{"compound": "lone Al adatom on Cl/Si(111) with every first-layer Si atom bearing one Cl", "method": "rev-vdW-DF2", "remark": "the same calculation in r2SCAN+rVV10 missed its lab check on barriers", "E_d (hopping, easiest direction) [eV]": 0.134}
{"compound": "slab model of the orthorhombic Pca21 HfO2 (100) surface (free-standing, 5 cation layers)", "system": "without surface passivation, polar axis along [001]", "method": "HSE06 on r2SCAN+rVV10 geometries", "remark": "not checked against measurements; the k-mesh can miss a band edge", "average ionization potential of the two surfaces [eV]": 8.39, "χ (mean of both faces) [eV]": 2.96, "calculated band gap E_g (counting any surface states) [eV]": 5.43}
{"compound": "an isolated pair of neutral Co and In atoms", "system": "lowest electronic state found, relative to the separate atoms", "method": "scalar-relativistic LDA", "remark": "not checked against measurements", "interaction energy ΔE_int at 1.3 Å [eV]": 36.47, "interaction energy ΔE_int at 1.4 Å [eV]": 22.29, "interaction energy ΔE_int at 1.5 Å [eV]": 13.36, "interaction energy ΔE_int at 1.6 Å [eV]": 7.667, "interaction energy ΔE_int at 1.8 Å [eV]": 1.124, "interaction energy ΔE_int at 2 Å [eV]": -1.418}
{"compound": "outward N diffusion at Cu(100)", "system": "nitrogen at 1.7 atoms/nm², resurfacing from the most favorable site at most 2.15 Å deep to the most favorable surface site", "method": "RPBE on rescaled rev-vdW-DF2 geometries", "overall ΔE‡ (no ZPE correction) [eV]": 0.10}
{"compound": "α-cristobalite SiO2(101) with 4.9 single Si-OH groups per nm²", "system": "etch step (*O)2SiF2 + H(g) → (*O)SiHF2 + *O• (H• breaking the Si-O back bond, from the Si side; once the site has reacted with 1 HF), in-plane supercell area: 1.63 nm2", "method": "HSE06-D3(BJ)//r2SCAN+rVV10 with a CCSD(T) cluster correction", "remark": "this method missed its lab check on barriers; semilocal DFT tends to lower or remove radicals' barriers", "barrier height measured from the adsorbed state [eV]": 2.92, "ΔE_TS (relative to the separated reactants) [eV]": 2.89, "reverse activation barrier, E_a,rev [eV]": 0.93, "overall energy barrier (largest energy rise from any state to any later state) [eV]": 2.92}
{"compound": "amorphous Ga-Zn mixed oxide with a molar Ga-to-Zn ratio of 1:1", "system": "H atom (neighbours Zn at 1.68 Å (which has 3 O), Ga at 2.08 Å (4 O); nearest O at 2.41 and 2.53 Å; H at 1.52 Å) with the most spin in its sphere at an O vacancy holding two H (charge +1; as two H on metals; the missing O was bonded to 2 Ga and 1 Zn; nearest metals Ga at 2.0 Å, Zn at 2.0 Å, Ga at 2.4 Å, Zn at 3.1 Å and Ga at 3.2 Å)", "method": "r²SCAN", "remark": "a learned potential made the glass; the structure isn't a minimum in HSE06; this form is never the stable one in HSE06", "Fermi contact term of the ¹H hyperfine interaction [MHz]": 598, "¹H A-tensor principal value (smallest by absolute value) [MHz]": 594, "middle eigenvalue of the ¹H hyperfine matrix (ordered by magnitude) [MHz]": 598, "largest-magnitude principal value of the ¹H hyperfine tensor [MHz]": 602}
{"compound": "Hf adatom on a free-standing 1H-MoSe2 monolayer with a V_Se2 column vacancy (top and bottom Se of the same column missing)", "system": "transition state for permeation through the layer", "method": "r2SCAN+rVV10", "structural deformation energy of the sheet [eV]": 3.47}
{"compound": "a-In–Ga–Zn–O with cation ratio In:Ga:Zn = 10:1:1", "system": "O atom (bonded to 3 In and 1 Ga; 2.87 Å from the defect) at an O vacancy holding one H (charge +1; as H on metal; the missing O was bonded to 2 In and 1 Ga; nearest metals Ga at 2.0 Å, In at 2.4 Å, In at 2.7 Å, In at 3.1 Å and In at 3.3 Å)", "method": "r²SCAN", "remark": "not checked against measurements; a learned potential made the glass; without the cell's charged background, about 0.2 eV higher per unit of positive charge; with the core hole its sign may differ", "initial-state contribution to the O 1s binding energy shift from the average over O atoms in the defect-free film [eV]": 0.23, "change in the atom's initial-state O 1s binding energy on introducing the defect [eV]": 0.17}